Relaxed structures from a DFT study of a Ga vacancy near the interface of HfO2 on GaN(0001)

They can include metastable forms and reference structures, such as a clean host or a free molecule. Learned potentials proposed many of the starting structures, and made any amorphous part.

A periodic cell (Ga74H4Hf36N75O73, charge +1), relaxed in r2SCAN:
262
Lattice="11.4785 0 0 -0.4415 11.47 0 0.3635 -0.1144 23.3649" pbc="T T T"
N 6.732 0.476 0.061
N 8.944 2.672 0.102
N 5.754 3.473 0.103
N 10.289 7.905 0.075
N 1.009 10.313 0.086
N 0.606 1.714 0.166
N 2.57 4.077 0.205
N 11.01 4.787 0.228
N 4.875 6.479 0.215
N 7.037 8.686 0.196
N 4.181 9.388 0.248
N 3.665 1.048 0.324
N 8.024 5.678 0.259
N 1.93 7.114 0.338
N 9.358 10.995 0.289
Ga 8.867 9.126 0.68
Ga 2.802 10.654 0.728
Ga 8.502 0.906 0.765
Ga 5.395 1.698 0.828
Ga 10.729 2.991 0.831
Ga 7.533 3.843 0.785
Ga 4.363 4.651 0.758
Ga 9.848 6.16 0.825
Ga 0.577 8.48 0.753
Ga 5.879 10.138 0.817
Ga 0.139 0.01 0.936
Ga 2.269 2.281 0.927
Ga 1.27 5.364 0.939
Ga 6.672 6.913 0.943
Ga 3.618 7.697 1.13
N 8.47 0.799 2.733
N 0.445 8.493 2.698
N 8.891 9.183 2.697
N 2.75 10.671 2.735
N 0.083 0.01 2.849
N 5.376 1.596 2.775
N 10.663 3.038 2.809
N 7.562 3.858 2.76
N 4.428 4.672 2.756
N 9.753 6.144 2.791
N 6.675 6.91 2.848
N 5.847 10.025 2.775
N 2.29 2.284 2.858
N 1.326 5.311 2.878
Ga 4.851 6.475 3.349
Ga 4.086 9.388 3.302
Ga 6.712 0.326 3.398
Ga 3.627 0.992 3.39
Ga 8.891 2.568 3.397
Ga 5.783 3.395 3.385
Ga 2.693 4.104 3.419
Ga 11.05 4.845 3.419
Ga 8.01 5.625 3.425
Ga 10.239 7.929 3.351
Ga 7.156 8.719 3.378
Ga 0.981 10.161 3.381
Ga 9.329 10.952 3.37
Ga 0.505 1.795 3.451
N 1.878 7.066 3.897
N 1.709 7.032 5.096
N 6.691 0.264 5.347
N 3.605 0.992 5.345
N 5.788 3.335 5.343
N 4.883 6.387 5.32
N 10.187 7.894 5.347
N 7.12 8.671 5.346
N 4.031 9.408 5.29
N 9.322 10.944 5.343
N 0.49 1.784 5.401
N 8.875 2.538 5.367
N 2.704 4.067 5.382
N 11.039 4.821 5.395
N 7.993 5.608 5.38
N 0.951 10.181 5.357
Ga 11.516 0.001 5.986
Ga 8.453 0.75 6
Ga 5.368 1.533 5.962
Ga 2.275 2.252 5.979
Ga 10.621 3.03 6.037
Ga 7.559 3.816 5.993
Ga 4.469 4.594 5.979
Ga 1.304 5.17 6.041
Ga 9.749 6.12 6.026
Ga 6.685 6.893 5.987
Ga 0.353 8.515 6.033
Ga 8.863 9.183 6.013
Ga 5.815 9.956 5.969
Ga 2.718 10.687 5.971
Ga 3.756 7.705 6.053
N 11.524 -0.018 7.939
N 5.376 1.498 7.899
N 2.268 2.268 7.92
N 7.574 3.801 7.941
N 4.48 4.585 7.917
N 6.654 6.882 7.949
N 3.557 7.629 7.942
N 0.478 8.378 7.941
N 5.784 9.913 7.921
N 2.71 10.672 7.916
N 8.456 0.722 7.954
N 10.655 3.046 8.007
N 1.364 5.336 7.957
N 9.756 6.107 7.981
N 8.878 9.162 7.971
Ga 3.613 1 8.525
Ga 5.797 3.277 8.527
Ga 2.73 4.041 8.544
Ga 6.683 0.217 8.581
Ga 0.519 1.75 8.599
Ga 8.873 2.5 8.589
Ga 7.978 5.594 8.586
Ga 4.903 6.346 8.609
Ga 1.798 7.117 8.604
Ga 7.108 8.667 8.634
Ga 4.036 9.43 8.604
Ga 0.936 10.194 8.557
Ga 9.338 10.934 8.645
Ga 11.063 4.843 8.653
Ga 10.166 7.881 8.652
N 3.63 0.991 10.439
N 5.797 3.251 10.445
N 6.689 0.187 10.523
N 2.756 4.025 10.468
N 7.96 5.577 10.528
N 4.019 9.403 10.541
N 0.922 10.181 10.48
N 0.55 1.752 10.566
N 8.875 2.468 10.553
N 4.865 6.35 10.557
N 1.786 7.106 10.564
N 10.172 7.872 10.599
N 7.1 8.67 10.584
N 9.36 10.927 10.606
N 11.091 4.848 10.651
Ga 5.383 1.485 11.138
Ga 2.361 2.25 11.118
Ga 10.654 3.015 11.078
Ga 7.531 3.77 11.056
Ga 4.516 4.519 11.132
Ga 1.461 5.262 11.136
Ga 0.455 8.436 11.119
Ga 2.693 10.706 11.074
Ga 8.422 0.657 11.195
Ga 6.658 6.884 11.157
Ga 3.551 7.646 11.197
Ga 11.566 -0.038 11.252
Ga 9.68 6.109 11.305
Ga 8.862 9.152 11.35
Ga 5.758 9.933 11.288
O 5.361 1.266 12.93
O 10.575 2.78 12.925
O 7.496 3.633 12.912
O 4.818 4.21 12.943
O 2.084 5.247 12.921
H 8.846 9.228 12.898
O 2.492 10.992 12.851
O 2.501 2.34 12.994
O 6.403 6.859 12.989
O 0.617 8.599 12.979
O 0.325 0.041 13.117
O 8.285 0.585 13.121
O 9.204 6.219 13.067
O 3.381 7.838 13.069
O 5.616 9.896 13.137
Hf 8.802 2.444 13.92
Hf 1.515 7.005 13.881
Hf 0.687 1.895 13.957
Hf 3.942 0.776 14.136
Hf 6.472 5.069 14.112
Hf 5.131 8.006 14.184
Hf 3.368 4.322 14.347
Hf 1.229 10.155 14.335
O 11.413 5.942 14.637
O 4.719 6.001 14.625
Hf 6.906 11.031 14.693
O 8.857 4.104 15.047
Hf 9.411 6.184 15.013
O 6.832 8.961 14.962
O 1.473 3.389 15.115
O 3.089 10.405 15.148
O 1.893 0.799 15.159
O 10.458 1.826 15.356
O 4.006 2.485 15.409
O 2.406 5.878 15.394
O 1.439 8.26 15.449
O 5.573 0.355 15.543
O 7.76 1.692 15.574
O 7.412 6.342 15.624
O 6.005 4.062 15.788
O -0.126 10.17 15.809
O 8.567 10.677 15.899
O 4.294 8.322 16.108
O 9.699 7.916 16.239
Hf 0.674 4.882 16.282
Hf 10.704 0.168 16.688
Hf 6 2.183 16.725
Hf 7.803 8.726 16.675
O 9.958 5.253 16.81
Hf 4.191 10.32 16.844
Hf 2.545 2.115 16.926
Hf 9.31 3.112 16.913
Hf 2.973 7.053 16.997
O 6.256 10.141 17.093
Hf 0.031 8.56 17.174
O 2.421 4.204 17.257
O 4.565 5.759 17.317
Hf 6.58 5.439 17.446
O 0.766 6.539 17.418
O 0.871 1.246 17.608
O 7.489 3.436 17.62
O 11.308 3.604 17.6
O 3.543 0.419 17.697
O 2.08 8.859 17.852
O 9.784 1.43 18.03
O 6.789 7.483 17.967
O 4.309 2.708 18.16
O 10.657 10.191 18.18
O 6.139 0.881 18.361
O 8.221 9.488 18.655
Hf 10.354 5.62 18.796
O 8.395 5.836 18.763
O 4.46 9.77 18.838
Hf 3.675 4.623 18.86
O 2.993 6.637 19.062
O 10.672 7.622 19.092
Hf 6.413 10.504 19.133
Hf 11.517 2.33 19.225
O 5.767 4.769 19.253
O 1.916 3.227 19.504
Hf 4.335 0.992 19.64
O 10.008 3.752 19.619
Hf 2.879 8.817 19.71
Hf 7.858 7.544 19.79
Hf 9.69 10.436 19.928
O 11.441 0.566 20.292
O 2.465 10.681 20.348
O 8.395 0.116 20.394
O 6.473 8.922 20.494
O 5.752 -0.033 20.738
O 5.511 2.41 20.74
O 9.112 8.677 20.948
O 3.862 4.69 21.029
O 9.962 5.935 21.019
O 1.487 7.929 21
O 4.074 7.865 21.088
O 2.85 1.538 21.165
Hf 6.069 4.331 21.153
O 1.266 5.279 21.196
O 6.825 6.414 21.22
O 11.229 9.821 21.168
O 11.505 2.865 21.332
O 7.887 3.362 21.251
Hf 10.941 7.769 21.265
Hf 7.123 1.279 21.441
Hf 1.495 -0.097 21.537
Hf 1.955 3.393 21.589
Hf 9.884 3.97 21.657
Hf 2.736 6.438 21.672
Hf 5.768 8.04 22.115
H 8.252 5.805 22.636
H 9.808 10.905 22.64
H 3.966 1.052 22.673

A periodic cell (Ga74H4Hf36N75O73, charge +2, net moment 1 μB), relaxed in r2SCAN:
262
Lattice="11.4785 0 0 -0.4415 11.47 0 0.3635 -0.1144 23.3649" pbc="T T T"
N 6.703 0.406 0.087
N 8.94 2.59 0.091
N 5.775 3.395 0.085
N 2.567 3.953 0.065
N 10.943 4.699 0.127
N 10.268 7.879 0.121
N 1.015 10.257 0.106
N 0.55 1.557 0.213
N 4.854 6.399 0.203
N 6.977 8.636 0.208
N 7.99 5.656 0.292
N 4.119 9.341 0.265
N 9.318 10.911 0.334
N 3.676 1.015 0.36
Ga 0.622 8.399 0.447
Ga 4.35 4.567 0.683
Ga 1.241 5.244 0.665
Ga 3.429 7.572 0.678
Ga 8.804 9.069 0.689
Ga 8.471 0.835 0.779
Ga 10.722 2.891 0.822
Ga 7.546 3.792 0.766
Ga 9.835 6.105 0.793
Ga 5.816 10.069 0.83
Ga 2.803 10.661 0.762
Ga 5.398 1.644 0.863
Ga 2.23 2.211 0.883
Ga 6.599 6.874 0.935
Ga -0.348 11.354 0.988
N 1.481 8.501 2.417
N 2.677 8.164 2.465
N 1.293 5.131 2.619
N 4.428 4.58 2.714
N 8.862 9.134 2.723
N 8.466 0.743 2.754
N 5.402 1.566 2.799
N 2.254 2.306 2.826
N 10.665 2.988 2.793
N 7.581 3.814 2.751
N 9.781 6.097 2.768
N 5.779 9.97 2.797
N 2.754 10.852 2.764
N 6.663 6.871 2.854
N -0.364 11.362 2.889
Ga 6.708 0.28 3.441
Ga 3.627 1.1 3.44
Ga 8.9 2.517 3.424
Ga 5.823 3.314 3.413
Ga 2.685 4.094 3.436
Ga 11.078 4.791 3.441
Ga 8.025 5.546 3.446
Ga 7.07 8.694 3.442
Ga 3.99 9.573 3.439
Ga 9.311 10.915 3.438
Ga 0.507 1.746 3.466
Ga 5.087 6.118 3.547
Ga 9.889 7.796 3.547
Ga 1.083 10.247 3.485
N 6.697 0.245 5.375
N 3.605 1.018 5.379
N 0.496 1.758 5.401
N 8.894 2.531 5.379
N 5.804 3.33 5.357
N 2.698 4.074 5.371
N 11.088 4.816 5.38
N 8.014 5.606 5.385
N 4.913 6.367 5.388
N 1.811 7.106 5.418
N 10.199 7.892 5.391
N 7.13 8.662 5.381
N 4.036 9.412 5.353
N 0.958 10.166 5.392
N 9.322 10.932 5.38
Ga 11.533 -0.027 6.023
Ga 8.457 0.747 6.036
Ga 5.375 1.524 5.997
Ga 2.264 2.284 6.008
Ga 10.661 3.04 6.05
Ga 7.576 3.808 6.021
Ga 4.452 4.563 6.032
Ga 1.382 5.379 6.01
Ga 3.519 7.63 5.991
Ga 0.541 8.355 6.008
Ga 5.797 9.931 6.023
Ga 2.724 10.699 6.031
Ga 9.789 6.08 6.064
Ga 6.693 6.892 6.053
Ga 8.878 9.184 6.079
N 5.387 1.505 7.924
N 2.276 2.277 7.942
N 11.534 -0.009 7.963
N 8.466 0.729 7.979
N 10.668 3.049 8.014
N 7.586 3.808 7.958
N 4.486 4.581 7.951
N 1.372 5.327 7.995
N 9.775 6.107 7.999
N 6.677 6.882 7.987
N 3.589 7.637 7.966
N 0.472 8.396 7.981
N 8.886 9.164 8.008
N 5.8 9.92 7.958
N 2.717 10.686 7.958
Ga 6.69 0.225 8.604
Ga 3.618 1.014 8.556
Ga 0.531 1.757 8.618
Ga 8.893 2.51 8.603
Ga 5.808 3.284 8.555
Ga 2.717 4.057 8.569
Ga 8.001 5.599 8.612
Ga 4.897 6.369 8.616
Ga 1.814 7.126 8.597
Ga 4.042 9.411 8.612
Ga 0.935 10.184 8.581
Ga 11.099 4.846 8.664
Ga 10.199 7.891 8.671
Ga 7.119 8.674 8.665
Ga 9.354 10.939 8.668
N 6.7 0.209 10.54
N 3.646 1.019 10.472
N 5.816 3.264 10.471
N 2.765 4.043 10.499
N 7.977 5.593 10.55
N 0.934 10.203 10.511
N 0.565 1.769 10.586
N 8.893 2.489 10.568
N 4.879 6.363 10.575
N 1.795 7.124 10.592
N 10.181 7.887 10.624
N 7.114 8.688 10.607
N 4.029 9.424 10.56
N 9.379 10.938 10.622
N 11.1 4.862 10.668
Ga 2.371 2.275 11.144
Ga 10.674 3.034 11.092
Ga 7.549 3.789 11.069
Ga 4.526 4.536 11.132
Ga 1.466 5.288 11.142
Ga 0.468 8.453 11.131
Ga 2.707 10.726 11.085
Ga 8.441 0.673 11.181
Ga 5.399 1.502 11.17
Ga 6.667 6.901 11.157
Ga 3.559 7.663 11.196
Ga 11.58 -0.017 11.273
Ga 9.701 6.125 11.314
Ga 5.766 9.951 11.281
Ga 8.877 9.165 11.372
O 10.601 2.805 12.941
O 7.513 3.678 12.934
H 8.85 9.256 12.921
O 2.498 11.05 12.861
O 5.39 1.29 12.971
O 2.512 2.405 13.036
O 4.814 4.223 12.952
O 2.063 5.271 12.954
O 6.413 6.904 12.995
O 0.627 8.633 13.007
O 0.334 0.085 13.143
O 8.314 0.608 13.098
O 9.244 6.235 13.083
O 3.385 7.876 13.082
O 5.629 9.939 13.137
Hf 8.816 2.47 13.904
Hf 1.539 7.049 13.892
Hf 0.699 1.936 13.995
Hf 6.445 5.109 14.087
Hf 3.932 0.835 14.158
Hf 5.139 8.042 14.175
Hf 3.348 4.345 14.334
Hf 1.239 10.206 14.328
O 4.703 6.034 14.616
Hf 6.883 11.081 14.617
O 11.446 5.989 14.695
Hf 9.438 6.181 15.014
O 6.823 9.003 14.961
O 8.976 4.101 15.063
O 3.099 10.443 15.146
O 1.9 0.82 15.165
O 1.48 3.416 15.214
O 10.467 1.833 15.375
O 3.994 2.545 15.441
O 2.42 5.916 15.442
O 5.575 0.392 15.543
O 7.762 1.701 15.519
O 1.466 8.279 15.489
O 7.442 6.331 15.574
O 6.057 4.1 15.784
O -0.138 10.17 15.796
O 8.551 10.717 15.866
O 4.314 8.382 16.111
O 9.709 7.945 16.226
Hf 0.702 4.962 16.339
Hf 7.844 8.836 16.633
Hf 10.701 0.17 16.669
Hf 6.028 2.223 16.683
Hf 4.201 10.393 16.831
Hf 9.379 3.133 16.903
O 9.974 5.263 16.879
Hf 2.522 2.194 17.004
Hf 3.001 7.151 16.987
O 6.247 10.165 17.121
Hf 0.008 8.598 17.151
O 4.676 5.868 17.3
O 2.425 4.329 17.373
Hf 6.719 5.45 17.404
O 0.839 1.203 17.536
O 0.71 6.606 17.545
O 7.556 3.433 17.59
O 11.389 3.623 17.639
O 3.551 0.504 17.676
O 2.085 8.922 17.844
O 6.925 7.492 17.902
O 9.812 1.423 18.051
O 4.443 2.817 18.075
O 10.659 10.186 18.204
O 6.112 0.924 18.354
Hf 3.867 4.703 18.734
O 8.213 9.57 18.655
O 4.431 9.866 18.839
Hf 10.416 5.579 18.876
O 8.419 5.755 18.854
O 3.097 6.741 19.062
Hf 6.392 10.578 19.132
Hf 11.539 2.243 19.174
O 5.894 4.82 19.224
O 10.318 7.62 19.155
O 2.196 2.613 19.308
Hf 4.294 1.134 19.585
O 10.067 3.682 19.651
Hf 7.949 7.574 19.677
Hf 2.847 9.011 19.696
Hf 9.637 10.476 19.946
O 11.372 0.57 20.321
O 2.301 10.79 20.306
O 8.35 0.16 20.422
O 6.445 8.921 20.405
O 1.298 5.068 20.524
O 5.69 0.04 20.737
O 5.513 2.493 20.695
O 1.278 7.928 20.706
O 3.874 4.712 20.899
O 9.009 8.76 21.031
Hf 6.181 4.367 21.11
O 10.065 5.869 21.119
O 3.957 7.979 21.148
Hf 2.568 6.423 21.153
O 6.854 6.459 21.188
O 0.24 2.835 21.299
O 7.93 3.383 21.268
Hf 10.796 7.832 21.251
O 11.149 9.875 21.277
O 2.947 1.48 21.385
Hf 2.182 3.337 21.353
Hf 7.064 1.299 21.479
Hf 1.403 -0.004 21.609
Hf 10.001 3.885 21.664
Hf 5.782 8.027 21.986
H 3.982 1.016 22.707
H 8.266 5.757 22.659
H 9.794 10.798 22.687
N 2.143 6.836 23.268

A periodic cell (Ga74H4Hf36N75O73, charge +2, net moment 1 μB), relaxed in r2SCAN:
262
Lattice="11.4785 0 0 -0.4415 11.47 0 0.3635 -0.1144 23.3649" pbc="T T T"
N 6.705 0.392 0.09
N 8.92 2.575 0.077
N 5.755 3.396 0.091
N 2.548 3.949 0.125
N 10.287 7.849 0.127
N 0.562 1.534 0.165
N 10.958 4.678 0.162
N 1.822 6.927 0.207
N 7.005 8.62 0.237
N 1.013 10.204 0.153
N 3.67 0.96 0.347
N 7.996 5.642 0.299
N 4.83 6.416 0.263
N 4.14 9.291 0.343
N 9.322 10.895 0.332
Ga 0.611 8.375 0.54
Ga 4.344 4.572 0.725
Ga 8.837 9.044 0.732
Ga 8.475 0.818 0.782
Ga 10.71 2.851 0.79
Ga 7.534 3.784 0.777
Ga 1.222 5.17 0.828
Ga 9.838 6.085 0.819
Ga 2.805 10.595 0.787
Ga 5.389 1.63 0.854
Ga 2.236 2.163 0.87
Ga 5.846 10.059 0.868
Ga 6.61 6.855 0.982
Ga 3.459 7.586 0.986
Ga -0.344 11.337 0.978
N 4.357 4.599 2.728
N 8.975 9.076 2.744
N 8.485 0.741 2.751
N 5.394 1.561 2.791
N 2.253 2.244 2.807
N 10.675 2.953 2.761
N 7.566 3.827 2.751
N 9.848 6.073 2.776
N 5.852 9.963 2.824
N 2.76 10.72 2.776
N 6.612 6.86 2.888
N -0.353 11.35 2.878
N 3.25 7.664 3.028
N 0.872 8.243 3
Ga 2.569 4.084 3.333
Ga 11.216 4.753 3.308
Ga 6.728 0.291 3.434
Ga 3.631 1.037 3.416
Ga 0.501 1.714 3.446
Ga 8.899 2.534 3.401
Ga 5.776 3.359 3.39
Ga 8.038 5.585 3.431
Ga 10.315 7.82 3.444
Ga 7.174 8.653 3.433
Ga 9.324 10.887 3.423
Ga 4.823 6.313 3.479
Ga 4.076 9.518 3.454
Ga 1.058 10.2 3.481
N 1.936 7.541 3.62
N 1.883 7.287 5.06
N 5.813 3.346 5.338
N 2.706 4.111 5.301
N 11.128 4.852 5.295
N 6.724 0.276 5.371
N 3.622 1.042 5.358
N 0.51 1.784 5.38
N 8.917 2.555 5.36
N 8.037 5.616 5.372
N 4.923 6.385 5.39
N 10.245 7.903 5.376
N 7.158 8.671 5.378
N 4.082 9.476 5.382
N 0.987 10.228 5.406
N 9.343 10.943 5.37
Ga 1.388 5.354 5.918
Ga 11.538 0.011 6.018
Ga 8.485 0.768 6.019
Ga 5.394 1.548 5.978
Ga 2.279 2.305 5.97
Ga 10.679 3.072 6.006
Ga 7.589 3.827 5.992
Ga 4.479 4.593 5.983
Ga 9.805 6.112 6.001
Ga 6.71 6.892 6.016
Ga 3.655 7.702 5.983
Ga 0.496 8.465 5.992
Ga 8.91 9.174 6.041
Ga 5.858 9.964 6.021
Ga 2.753 10.741 6.033
N 5.401 1.522 7.909
N 2.29 2.308 7.909
N 7.599 3.823 7.937
N 4.498 4.598 7.915
N 1.402 5.396 7.883
N 3.585 7.66 7.921
N 0.517 8.407 7.931
N 11.549 0.012 7.956
N 8.486 0.749 7.965
N 10.691 3.081 7.976
N 9.793 6.122 7.954
N 6.691 6.899 7.965
N 8.913 9.178 7.986
N 5.827 9.938 7.958
N 2.738 10.716 7.959
Ga 3.635 1.046 8.548
Ga 5.821 3.302 8.533
Ga 2.736 4.088 8.522
Ga 6.708 0.247 8.597
Ga 0.546 1.784 8.596
Ga 8.911 2.533 8.579
Ga 11.117 4.877 8.614
Ga 8.017 5.615 8.583
Ga 4.918 6.38 8.584
Ga 1.837 7.154 8.6
Ga 10.216 7.9 8.635
Ga 4.064 9.443 8.6
Ga 0.959 10.213 8.563
Ga 7.145 8.683 8.651
Ga 9.366 10.953 8.651
N 6.708 0.224 10.536
N 3.653 1.037 10.465
N 8.906 2.503 10.546
N 5.822 3.279 10.452
N 2.767 4.065 10.455
N 7.99 5.607 10.526
N 4.887 6.38 10.546
N 4.041 9.434 10.546
N 0.947 10.212 10.49
N 0.575 1.785 10.564
N 11.12 4.878 10.623
N 1.81 7.136 10.565
N 10.202 7.898 10.589
N 7.129 8.695 10.598
N 9.387 10.951 10.608
Ga 7.559 3.803 11.047
Ga 2.378 2.296 11.127
Ga 10.684 3.051 11.073
Ga 4.532 4.552 11.11
Ga 1.477 5.3 11.129
Ga 0.48 8.465 11.119
Ga 2.718 10.741 11.078
Ga 11.59 -0.005 11.249
Ga 8.452 0.687 11.172
Ga 5.408 1.519 11.17
Ga 6.678 6.91 11.151
Ga 3.574 7.675 11.19
Ga 9.713 6.139 11.289
Ga 5.781 9.96 11.276
Ga 8.894 9.175 11.352
O 10.599 2.813 12.923
O 7.508 3.672 12.91
O 4.807 4.23 12.933
O 2.062 5.272 12.934
H 8.881 9.252 12.902
O 2.506 11.036 12.859
O 5.385 1.291 12.97
O 2.507 2.41 13.017
O 6.402 6.887 12.989
O 0.632 8.628 12.988
O 0.339 0.079 13.12
O 8.311 0.607 13.094
O 9.251 6.25 13.06
O 3.383 7.864 13.071
O 5.639 9.934 13.132
Hf 8.812 2.467 13.892
Hf 1.525 7.039 13.893
Hf 0.695 1.924 13.975
Hf 6.445 5.091 14.088
Hf 3.939 0.812 14.165
Hf 5.119 8.018 14.19
Hf 3.343 4.33 14.324
Hf 1.234 10.194 14.332
O 4.706 6.02 14.622
Hf 6.877 11.063 14.615
O 11.428 5.974 14.673
O 8.93 4.111 15.043
Hf 9.421 6.19 15.001
O 6.791 8.991 14.977
O 1.901 0.812 15.151
O 1.482 3.398 15.189
O 3.094 10.426 15.154
O 10.454 1.826 15.351
O 3.992 2.519 15.449
O 2.413 5.899 15.416
O 7.756 1.713 15.526
O 1.441 8.278 15.477
O 5.576 0.364 15.558
O 7.423 6.337 15.592
O 6.03 4.084 15.783
O -0.145 10.172 15.796
O 8.52 10.692 15.882
O 4.269 8.341 16.127
O 9.689 7.931 16.239
Hf 0.682 4.926 16.309
Hf 10.674 0.158 16.66
Hf 6.012 2.202 16.702
Hf 7.802 8.785 16.657
O 9.957 5.265 16.85
Hf 9.339 3.124 16.886
Hf 4.181 10.347 16.854
Hf 2.517 2.173 17.003
Hf 2.962 7.082 17.021
Hf 0.005 8.576 17.161
O 6.218 10.118 17.151
O 2.418 4.309 17.342
O 4.619 5.823 17.328
Hf 6.651 5.441 17.412
O 0.828 1.201 17.539
O 0.751 6.573 17.473
O 7.524 3.436 17.6
O 11.344 3.607 17.611
O 3.528 0.47 17.707
O 6.832 7.477 17.933
O 2.06 8.868 17.882
O 9.779 1.425 18.029
O 4.398 2.77 18.113
O 10.613 10.179 18.181
O 6.118 0.886 18.365
O 8.184 9.501 18.681
Hf 3.8 4.66 18.796
Hf 10.37 5.595 18.836
O 8.401 5.805 18.827
O 4.407 9.829 18.872
O 3.042 6.672 19.132
O 10.565 7.616 19.13
Hf 11.496 2.241 19.17
O 5.849 4.8 19.244
Hf 6.377 10.524 19.158
O 2.069 2.791 19.348
Hf 4.323 1.056 19.616
O 10.04 3.707 19.633
Hf 2.846 8.895 19.733
Hf 7.823 7.549 19.753
Hf 9.643 10.427 19.94
O 11.412 0.523 20.283
O 8.366 0.118 20.425
O 2.335 10.693 20.361
O 6.405 8.901 20.488
O 5.525 2.437 20.709
O 5.71 -0.003 20.759
O 1.277 5.131 20.823
O 1.369 7.902 20.947
O 3.866 4.654 20.959
O 9.029 8.675 20.979
Hf 6.137 4.323 21.132
O 10 5.875 21.093
O 6.798 6.418 21.24
Hf 10.838 7.774 21.247
O 3.98 7.921 21.186
O 2.922 1.46 21.312
O 11.621 2.805 21.295
O 7.915 3.358 21.26
O 11.137 9.831 21.274
Hf 2.08 3.312 21.409
Hf 2.643 6.382 21.416
Hf 7.095 1.27 21.484
Hf 1.412 -0.071 21.593
Hf 9.951 3.897 21.649
Hf 5.746 8.004 22.109
H 3.984 0.942 22.693
H 8.256 5.768 22.673
H 9.787 10.77 22.684
